First-principles data

Q: What does r2SCAN meta-GGA give for Sc on Hf's site next to interstitial H in HfO2 (Pca21) (charge -2, C1 symmetry, local vibrational mode: the 3rd highest of 3)?
A: The kinetic energy distribution (KED) fraction for the H atom in the defect is 0.90, the modal KE fraction (O neighbour, 2.17 Å from defect H) is 0.04 and the modal KE fraction (O neighbour, 2.29 Å from defect H) is 0.03.

Q: What does r2SCAN meta-GGA give for the Al-Be pair (Al_Ga–Be_i) in GaN (charge +2, Cs symmetry, local vibrational mode: the 3rd highest of 10 found about its light atoms) (remark: further local modes may be missing)?
A: The modal KE fraction (N neighbour, 1.83 Å from defect Al) is 0.43, the kinetic energy distribution (KED) fraction for the Al atom in the defect is 0.25, the modal KE fraction (N neighbour, 1.85 Å from defect Al) is 0.11, the kinetic energy distribution (KED) fraction for the Be atom in the defect is 0.02 and the inclination to the c axis of the motion of the aluminum atom in the defect is 48 deg.

Q: What does r2SCAN meta-GGA give for the Be-Mg pair (Be_In–Mg_In) in InP (charge 0, Cs symmetry, local vibrational mode: the 5th highest of 11 found about its light atoms, mostly of atoms other than the defect's Be and Mg) (remark: the defect has a further local mode, which wasn't calculated; further local modes may be missing)?
A: The kinetic energy fraction of the mode localized on a P neighbor at 2.21 Å from the defect Be is 0.45, the kinetic energy fraction of the mode localized on a P neighbor at 2.24 Å from the defect Be is 0.38, the greater of the fractional contributions to the mode kinetic energy from the 2 P neighbours 2.19 Å away from the Be of the defect is 0.05, the fraction of the mode's kinetic energy on a P atom 2.19 Å from the defect's Be atom (smaller fraction of 2 such atoms) is 0.05 and the kinetic energy distribution (KED) fraction for the Be atom in the defect is 0.03.

Q: What does r2SCAN meta-GGA give for the Si-vacancy pair (Si_La–V_La) in A-type La2O3 (charge -2, C1 but nearly Cs symmetry, local vibrational mode: the 5th highest of 5, mostly of atoms other than the defect's Si) (remark: may lie within the host's longitudinal optical band)?
A: The modal KE fraction (O neighbour, 1.65 Å from defect Si) is 0.40, the proportion of the vibrational mode's kinetic energy carried by an O neighbour 1.67 Å away from the Si of the defect (greater share of 2 such neighbours) is 0.09, the fraction of the mode's kinetic energy on an O atom 1.67 Å from the defect's Si (smaller fraction of 2 such atoms) is 0.08, the kinetic energy distribution (KED) fraction for the Si atom in the defect is 0.08 and the modal KE fraction (O neighbour, 1.64 Å from defect Si) is 0.06.

Task: estimate the r2SCAN meta-GGA result for the Ga-H pair (Ga_As–H_i) in GaAs (charge -1, Cs symmetry, local vibrational mode: the highest of 3, an asymmetric Ga-H-Ga stretch) (remark: the cell may be too small).
Answer: kinetic energy distribution (KED) fraction for the H atom in the defect 0.99 and vibration angle of the defect's H atom from a ⟨111⟩ direction 1 deg

Task: estimate the r2SCAN meta-GGA result for the vacancy-H pair (V_O–H_i) in α-quartz GeO2 (charge +1, C1 symmetry, local vibrational mode: the 2nd highest of 4, a bend or wag of H across its bond to O).
Answer: kinetic energy distribution (KED) fraction for the H atom in the defect 0.92, modal KE fraction (O neighbour, 1.00 Å from defect H) 0.07 and inclination to the c axis of the motion of the hydrogen atom in the defect 52 deg

Task: estimate the r2SCAN meta-GGA result for Si on Y's site next to a vacancy of O in cubic Y2O3 (Ia-3) (charge +3, C1 symmetry, local vibrational mode: the highest of 4).
Answer: kinetic energy distribution (KED) fraction for the Si atom in the defect 0.45, proportion of the vibrational mode's kinetic energy carried by an O neighbour 1.67 Å away from the Si of the defect (greater share of 2 such neighbours) 0.29, fraction of the mode's kinetic energy on an O atom 1.67 Å from the defect's Si (smaller fraction of 2 such atoms) 0.21 and vibration angle of the defect's Si atom from a ⟨110⟩ direction 1 deg

Q: What does r2SCAN meta-GGA give for the La-O pair (La_Al–O_i) in alpha-Al2O3 (R-3c) (charge 0, C1 symmetry, local vibrational mode: the highest of 2, mainly a stretch of O-O)?
A: The kinetic energy distribution (KED) fraction for the O atom in the defect is 0.52, the fraction of the mode's kinetic energy on one O atom 1.43 Å from the defect O atom is 0.45, the modal KE fraction (Al neighbour, 1.73 Å from defect O) is 0.02 and the inclination to the c axis of the motion of the oxygen atom in the defect is 83 deg.

Task: estimate the r2SCAN meta-GGA result for the H interstitial in zinc-blende BAs (charge 0, C3v symmetry, local vibrational mode: the 3rd highest of 4, mostly of atoms other than the defect's H, in a phonon gap) (remark: less sure, as it changed much with one k-point).
Answer: kinetic energy fraction of the mode localized on a B neighbor at 1.21 Å from the defect H 0.55, kinetic energy distribution (KED) fraction for the H atom in the defect 0.03, largest single-atom fractional contribution to the kinetic energy of the mode among 3 nearby boron atoms 0.02, modal KE fraction (As neighbour, 1.73 Å from defect H) 0.02, fractional contribution of a nearby boron atom to the kinetic energy of the mode (2nd highest of 3 such contributions) 0.02 and fraction of the mode's kinetic energy on a nearby B atom (3rd largest contribution among 3 such atoms) 0.02

Q: What does r2SCAN meta-GGA give for the N-Sr pair (N_O–Sr_Zr) in m-ZrO2 (charge +3, at a 3-fold site of O, C1 symmetry, local vibrational mode: the 2nd highest of 2, an asymmetric O-N-O stretch)?
A: The kinetic energy distribution (KED) fraction for the N atom in the defect is 0.60, the proportion of the vibrational mode's kinetic energy carried by an O neighbour 1.27 Å away from the N of the defect (greater share of 2 such neighbours) is 0.29 and the fraction of the mode's kinetic energy on an O atom 1.27 Å from the defect's N (smaller fraction of 2 such atoms) is 0.10.

Task: estimate the r2SCAN meta-GGA result for the Be-Si pair (Be_Al–Si_Al) in AlN (charge 0, C1 symmetry, local vibrational mode: the 2nd highest of 2, mostly of atoms other than the defect's Si and Be, in a phonon gap).
Answer: kinetic energy distribution (KED) fraction for the Be atom in the defect 0.09, modal KE fraction (N neighbour, 1.78 Å from defect Si) 0.09, modal KE fraction (N neighbour, 1.82 Å from defect Be) 0.07, modal KE fraction (N neighbour, 1.79 Å from defect Be) 0.04 and modal KE fraction (N neighbour, 1.80 Å from defect Si) 0.04

Task: estimate the r2SCAN meta-GGA result for the vacancy-H pair (V_Cd–H_i) in CdTe (charge -1, C3v symmetry, local vibrational mode: the highest of 2, mainly a stretch of Te-H).
Answer: kinetic energy distribution (KED) fraction for the H atom in the defect 0.99 and vibration angle of the defect's H atom from a ⟨111⟩ direction 0 deg

Q: What does r2SCAN meta-GGA give for the Si-Zn pair (Si_Ga–Zn_Ga) in CuAu-I ordered GaInAs2 (P-4m2) (In and Ga in alternate (001) planes (the real alloy is mostly random), charge 0, Cs symmetry, local vibrational mode: the 3rd highest of 3)?
A: The kinetic energy distribution (KED) fraction for the Si atom in the defect is 0.82, the modal KE fraction (As neighbour, 2.42 Å from defect Si) is 0.09, the modal KE fraction (As neighbour, 2.41 Å from defect Si) is 0.05 and the inclination to the c axis of the motion of the silicon atom in the defect is 37 deg.

Q: What does r2SCAN meta-GGA give for Si on Ge's site next to interstitial O in diamond-cubic Ge (Fd-3m) (at the measured lattice, charge 0, Cs symmetry, local vibrational mode: the 4th highest of 4, an asymmetric Ge-Si-Ge stretch)?
A: The kinetic energy distribution (KED) fraction for the Si atom in the defect is 0.79, the greater of the fractional contributions to the mode kinetic energy from the 2 Ge neighbours 2.38 Å away from the Si of the defect is 0.10, the fraction of the mode's kinetic energy on a Ge atom 2.38 Å from the defect's Si atom (smaller fraction of 2 such atoms) is 0.10 and the vibration angle of the defect's Si atom from a ⟨110⟩ direction is 1 deg.

Task: estimate the r2SCAN meta-GGA result for the P-F pair (P_Si–F_i) in zinc-blende SiGe (an ordered alloy, charge 0, Cs symmetry, local vibrational mode: the 6th highest of 7, in a phonon gap).
Answer: kinetic energy distribution (KED) fraction for the F atom in the defect 0.57, kinetic energy fraction of the mode localized on a Si neighbor at 1.83 Å from the defect F 0.12, normalised kinetic energy distribution (KED) weight of the Ge atom contributing more to the mode out of 2 nearby 0.06, kinetic energy fraction of the mode localized on a Ge neighbor at 2.46 Å from the defect P 0.05, mode kinetic energy fraction on the smaller contributor of 2 nearby Ge atoms 0.03 and vibration angle of the defect's F atom from a ⟨100⟩ direction 13 deg